First-principles data

Task: estimate the RPBE//r²SCAN+rVV10 result for the etch step (*O)SiF3 + H2O(g) + H2O(g) → *OH + H2O(g) + SiF3(OH)(g) (H2O breaking the last Si-O back bond, with a second H2O as the proton's relay; once the site has reacted with 2 HF) on α-cristobalite SiO2(101) with 4.9 single silanols per nm² (1.63 nm² cell) (remark: r2SCAN+rVV10 missed its lab check on barriers; a higher saddle may lie on the way; the saddle covers only a later part of the step; the saddle covers only part of the step).
Answer: reverse activation energy relative to the adsorbed products 1.28 eV

Q: What does r²SCAN+rVV10 give for a C atom (bonded to 3 H and Al, and to Hf of the surface) of intact adsorbed AlMe3 on clean monoclinic HfO2(001) surface (areal coverage of 0.95 per square nanometer) (remark: the surface is metastable, as it has a lower form; at best metastable, as a reacted form is lower)?
A: The shortest C–H bond length is 1.09 Å, the largest bonded C–H distance is 1.10 Å, the d_C-Al is 2.14 Å, the C–Hf bond length to the surface is 2.43 Å and the height z (z = 0 at the top heavy atom of the adsorbate-free surface) is 1.4 Å.

Q: What does DD-PBE0 on HSE06 geometries give for the Si_Y-V_O complex in cubic O3Y2 (q = +2, S = 1/2, 6-fold coordinated Y site with a mean O–Y distance of 2.28 Å, approximate C1 symmetry)?
A: The integrated spin density summed over all O sites is 0.31 electrons, the integrated spin density summed over all Si sites is 0.01 electrons and the integrated spin density summed over all Y sites is 0.68 electrons.

Q: What does DD-PBE0 on HSE06 geometries give for N on C's site next to Si on C's site in C (Fd-3m) (charge 0, spin 1/2, about Cs symmetry, nucleus: C with 3 C at 1.48 to 1.49 Å, with the most spin)?
A: The isotropic ¹³C hyperfine coupling constant is 171 MHz, the axial component b of the carbon-13 hyperfine tensor (A∥ = a + 2b) is 68.1 MHz and the spin density integrated over the atom's Voronoi cell is 0.569 electrons.

Task: estimate the dielectric-dependent r²SCAN hybrid on r²SCAN geometries result for chromium on the gallium site at the undissociated basal-plane screw dislocation in GaN (P63mc, No. 186) (Burgers vector 1/3⟨11-20⟩, line along ⟨11-20⟩, core structure: shuffle set, in the middle of a six-membered ring, one defect per 12.7 Å of line) (remark: the same calculation in r2SCAN missed its lab check in Si).
Answer: defect–dislocation interaction energy at EF = Eg/2 above the VBM, attraction counted as positive, charge 0 at the core and +1 in bulk 0.82 eV

Q: What does RPBE give for P diffusion along the Σ11 [1-10] symmetric tilt boundary with a (113) boundary plane in fcc Rh (remark: the same calculation in r2SCAN missed its lab check)?
A: The ΔE_seg (reference: most stable solute site in bulk Rh, negative = segregation favored) is -0.85 eV.

Q: What does DD-PBE0 on HSE06 geometries give for the Mg_Si-Mg_Si complex in 4H-CSi (4H polytype, charge 0, spin 2, on the hexagonal site of Si and the quasi-cubic site of Si, about C1 symmetry, nucleus: C with 2 Si at 1.81 to 1.82 Å and 2 Mg at 2.06 to 2.09 Å, with the most spin) (remark: a state with opposed spins is lower; the ground state is unsure)?
A: The isotropic ¹³C hyperfine coupling constant is 10.4 MHz, the axial component b of the carbon-13 hyperfine tensor (A∥ = a + 2b) is 11.5 MHz and the spin density integrated over the atom's Voronoi cell is 0.647 electrons.

Task: estimate the r²SCAN result for a Ga atom (bonded to 6 O; to 5 O without the defect; 2.54 Å from the defect) at interstitial H (charge -1; as a hydroxyl; nearest metals In at 2.5 Å, In at 2.5 Å, Ga at 2.5 Å, Ga at 2.6 Å and In at 2.6 Å) in non-crystalline In-Ga oxide of metal composition In:Ga = 1:2 (remark: not checked against measurements; a learned potential made the glass; metals trap two of the electrons, and in HSE06 such forms are almost never as stable as charge +1; without the cell's charged background, about 0.2 eV higher per unit of positive charge; with the core hole its sign may differ).
Answer: initial-state Ga 1s core-level binding energy shift relative to the Ga average in the defect-free film -0.30 eV and ΔEB(Ga 1s, initial state) with respect to the same site in the defect-free cell -0.21 eV

Q: What does G0W0 from r²SCAN + r²SCAN+rVV10 relaxation energies give for the As_Se defect in MgSe2Zn (P-4m2, No. 115) (atomically ordered alloy) (remark: a charge may not be stable; an unsure finite-size correction; the host's gap may be too narrow; not converged with the cell's size; not checked against measurements)?
A: The transition level ε(4+/2+) measured from the VBM is 0.39 eV.

Q: What does binary-encounter-Bethe (BEB) theory on G0W0 levels//ωB97X-D3(BJ) give for gaseous EtNH2 (name: ethylamine) (remark: this method missed its lab check)?
A: The maximum of the total ionization cross section σ_ion(E) for electron collisions is 8.79 Å².

Q: What does harmonic transition-state theory on r²SCAN+rVV10//rev-vdW-DF2 give for the reaction Ru(Me-amd)2(CO)2* → Ru(Me-amd)(CO)2* + Me-amd* on Ru(0001) precovered with 5.0 CH3 per nm² (1.59 nm² cell, Me-amd: N,N'-dimethylacetamidinate) (remark: the same calculation in rev-vdW-DF2 missed its lab check on clean surfaces' barriers; DFT didn't follow the whole path; may be too fast, as any rise to the separated fragments isn't counted)?
A: The log10 of the forward rate constant in s⁻¹ at 200 °C is 7.2, the log10 of the forward rate constant in s⁻¹ at 300 °C is 8.2 and the log10 of the forward rate constant in s⁻¹ at 400 °C is 9.0.

Q: What does PBEsol at r²SCAN's lattice give for the P_Si-H_i complex in O4SiZr (I41/amd, No. 141) (charge 0, Cs symmetry, local vibrational mode: the 2nd highest of 5, a bend or wag of H across its bond to P)?
A: The harmonic vibrational wavenumber is 1415 cm-1.

Q: What does HSE give for the K_In defect in AlInP2 (P-4m2, No. 115)?
A: The nearest-neighbour K–P distance, charge state +1 is 2.92 Å, the displacement of K from the lattice site in charge state +1 is 0.97 Å, the nearest-neighbour K–P distance, charge state 0 is 2.85 Å, the displacement of K from the lattice site in charge state 0 is 0.97 Å, the nearest-neighbour K–P distance, charge state -1 is 2.80 Å and the displacement of K from the lattice site in charge state -1 is 0.54 Å.

Q: What does ωB97M-V/SMD//B3LYP-D4 with no outer waters give for aqueous-phase [Zr(C8H4O4)(OH)2(H2O)3] (capped octahedral, singlet, ligand bound by 2 carboxyl O; ligand, in any protonation state: phthalate)?
A: The HOMO energy level (E_HOMO) is -9.469 eV, the E_LUMO (possibly a diffuse state) is 0.379 eV, the Gibbs energy of solvation in a continuum solvent is -165.9 kJ/mol and the dipole magnitude is 9.61 D.

Task: estimate the DD-PBE0 on HSE06 geometries result for Os on Al's site in α-Al2O3 (R-3c) (charge +2, spin 3/2, about C3 symmetry, nucleus: Os with 6 O at 1.91 to 1.96 Å, part of the defect and with the most spin).
Answer: spin density integrated over the atom's Voronoi cell 2.115 electrons

Q: What does HSE06 on r²SCAN geometries give for an O atom (bonded to 3 Ga; 3.19 Å from the defect) at an O vacancy (charge +2; the missing O was bonded to 1 In and 2 Ga; nearest metals Ga at 2.1 Å, Ga at 2.4 Å, In at 2.5 Å, Ga at 3.6 Å and Ga at 3.6 Å) in amorphous In-Ga oxide (In:Ga = 1:5) (remark: such values missed their lab check; a learned potential made the glass; includes a lasting rearrangement of the glass; the sign means little, as η is near 1)?
A: The electric quadrupole coupling constant C_Q of the O-17 nucleus is 5.37 MHz.

Task: estimate the r²SCAN result for the Ti_Hf-V_Hf complex in hafnon (HfO4Si) (charge -2, atom: O with 1 O at 1.49 Å and 1 Si at 1.70 Å, 1.8 Å from the defect).
Answer: net Bader charge on O in the ground state -0.77 e and change in O Bader charge relative to the perfect crystal 0.71 e

Q: What does HSE06 on r²SCAN geometries give for an O atom (bonded to 4 Zn; 3.93 Å from the defect) at interstitial H (charge -1; as H on metal; nearest metals In at 1.8 Å, Ga at 2.2 Å, Zn at 2.6 Å, Zn at 2.7 Å and Ga at 2.9 Å) in amorphous In-Ga-Zn oxide (In:Ga:Zn = 5:1:6) (remark: such values missed their lab check; a learned potential made the glass; usually not the lowest form at this charge)?
A: The electric quadrupole coupling constant C_Q of the O-17 nucleus is 2.69 MHz.

Q: What does RPBE//rev-vdW-DF2 give for the reaction WCl5* → WCl4* + Cl* on Si-terminated tetragonal WSi2(112) precovered with 4.8 CH3 per nm² (surface cell area 1.24 nm²) (remark: the surface itself rearranges; the layer rearranges into a higher form than its reference, and a lower one may exist; getting through the layer probably has a higher barrier)?
A: The TS energy vs. gas-phase reactant is 2.50 eV.

Task: estimate the rev-vdW-DF2 result for the band of the O-H stretch of hydrogen-bonded OH bonded to two Zn (one mode per cell) at the reacting site after the step O-H* + O-WF5* → (O)2WF4* + HF (earlier: WF6 binds at O-H and loses F as HF) on InGaZnO4 (amorphous, surface OH: 6.9 nm⁻²) (cell area 1.2 nm²) (remark: one small patch, and a learned potential made the glass; the product may have lower forms).
Answer: average length of the stretching bonds 0.983 Å

Task: estimate the RPBE//rev-vdW-DF2 result for *CH3CH2NH2 → *CH2CH2NH2 + *H on the Co/Si-terminated CoSi2(110) facet.
Answer: forward activation barrier from the adsorbed reactant 1.22 eV and TS energy vs. gas-phase reactant 0.66 eV

Q: What does RPBE on r²SCAN geometries give for Pt diffusion via vacancies in NNb (P-6m2, No. 187) (Nb-substitutional, in a pair with V_Nb, rich limits at Δμi = 0 or zero vacancy formation energy, whichever is reached first, without other compounds) (remark: the same calculation in r2SCAN missed its lab check; diffusion in real samples may be far faster)?
A: The Ea for diffusion, equilibrium cv, Nb-rich is 5.11 eV and the Ea for diffusion, equilibrium cv, N-rich is 3.20 eV.

Q: What does LAK on r²SCAN geometries give for an O atom (bonded to 1 In and 2 Zn; to 3 In and 1 Zn without the defect; 1.86 Å from the defect) at an O vacancy (charge +2; the missing O was bonded to 3 In and 1 Zn; nearest metals Zn at 2.1 Å, In at 2.5 Å, In at 2.6 Å, In at 2.8 Å and Zn at 3.1 Å) in amorphous In-Ga-Zn-O (In:Ga:Zn = 5:1:3) (remark: such values missed their lab check; a learned potential made the glass; includes a lasting rearrangement of the glass)?
A: The electric quadrupole coupling constant C_Q of the O-17 nucleus is 4.68 MHz.

Task: estimate the PBEsol on HSE06 geometries result for the Bi_Ge-V_Ge complex in diamond-cubic Ge (at the measured lattice, charge -2, spin 1/2, about Cs symmetry, nucleus: Ge with 4 Ge at 2.45 to 2.46 Å, 4.24 Å from the atom with the most spin, mean of 2 alike) (remark: probably depends on the cell's size; sensitive to the k-mesh; the isotropic part lacks core polarization).
Answer: isotropic component of the germanium-73 hyperfine tensor -3.04 MHz and anisotropic ⁷³Ge hyperfine coupling constant b (A∥ = a + 2b) -1.00 MHz

Q: What does ωB97M-V/SMD//B3LYP-D4 give for the aqueous cleavage of the Si-H bond of SiF3-H by water (helped by H3PO4) (3 further explicit waters, etchant at 1 mol/L, associative path) (remark: this method missed its lab check)?
A: The ΔE‡_elec(gas) contribution to ΔG‡ (25 °C) is 33.7 kJ/mol, the implicit solvation contribution to the free energy barrier at 25 °C is -3.4 kJ/mol, the zero-point correction to the Gibbs free energy barrier at 25 °C is -6.6 kJ/mol, the thermal contribution to the activation enthalpy (excluding zero-point energy) at 25 °C is 1.0 kJ/mol and the entropic contribution (−TΔS‡) to the Gibbs free energy of activation at 25 °C is 48.1 kJ/mol.

Task: estimate the RPBE on rescaled PBEsol geometries result for the In solute atom at the (111) surface of Co (Fm-3m, No. 225) (unreconstructed vicinal (332) surface, close-packed B-type steps (triangular microfacet), terrace width 11.3 Å, In adatom in an fcc hollow site on the terrace, one per 7.3 Å of step length).
Answer: atomic magnetic moment of indium 0.1 Bohr magnetons

Task: estimate the ωB97M-V/SMD//B3LYP-D4 result for the aqueous cleavage of the Ti-O bond of TiF3-OSi(OH)3 (a cluster model of a silicate of Ti) by H2O2 (keeping its O-O bond) (3 further explicit waters, etchant at 1 mol/L, a path on which the metal first binds the new group) (remark: this method missed its lab check; includes the metal's uptake of water; the metal may hold too few waters; forms with a further bridge, which can be much lower, were left out).
Answer: ΔE(INT3) from separated reactants, intact bond and new non-H2O group on the metal -101.3 kJ/mol, ΔE_elec of hydrogen-transfer TS4 relative to infinitely separated reactants -76.9 kJ/mol, electronic energy of the fourth intermediate relative to the separated reactants (with the bond whole and a new group other than water on the metal) -90.1 kJ/mol, electronic energy of the fifth saddle point (breaking of the titanium–oxygen bond) measured from the separated-reactant limit -86.6 kJ/mol and electronic energy of the post-reactive complex measured from the reactants at infinite separation -101.7 kJ/mol

Task: estimate the RPBE//rev-vdW-DF2 result for the breakup of surface-bound HCOOH into adsorbed HCO and OH fragments on the (321) face of molybdenum already carrying 3.6 N(CH3)2 per square nanometer (surface cell area 1.11 nm²) (remark: any barrier to entering the layer is left out; only an estimate, as no saddle converged).
Answer: TS energy vs. gas-phase reactant 0.02 eV

Q: What does r²SCAN+rVV10 give for the reaction Si-O + H2S → Si-SH + H-O of one molecule with one Si-O bond in porous methylated silica glass (SiCOH) containing two CH3 groups per three Si (modeled by Si27C18O45H54) (at one 1.63 Å bond picked for a low product, with the attacked Si bonded to 3 O and 1 C, and the leaving O to 2 Si at an angle of 151° to the bond, before the molecule comes) (remark: the glass is a bond-switching model)?
A: The Bader charge on the attacked Si atom is 3.16 e and the partial charge (Bader) on the leaving O is -1.65 e.

Task: estimate the r²SCAN result for Li substituting for Ta in amorphous Ta50N32O18 (site average) (remark: a learned potential made the glass).
Answer: Bader effective charge of Li, positive for electron loss 0.86 e, V_Bader(Li) 2.9 Å³, local moment on the Li atom 0 Bohr magnetons and nearest-neighbor distance of Li 1.96 Å

Task: estimate the r²SCAN result for mode I cleavage on (111) in SeZn (F-43m, No. 216) (interlayer spacing 2.45 Å at the cut, Zn termination on one face and Se on the other).
Answer: bonds cut per unit area of the cleavage plane 7.2 per nm² and longitudinal stiffness coefficient C_nnnn along the plane normal n 120 GPa

Q: What does r²SCAN with semicore states give for an O atom (bonded to 4 Zn at 1.93 to 2.01 Å) in non-crystalline In-Zn oxide of metal composition In:Zn = 1:3 (quenched sample no. 5, free of defects) (remark: such values missed their lab check; a learned potential made the glass)?
A: The electric quadrupole coupling constant C_Q of the O-17 nucleus is -1.15 MHz.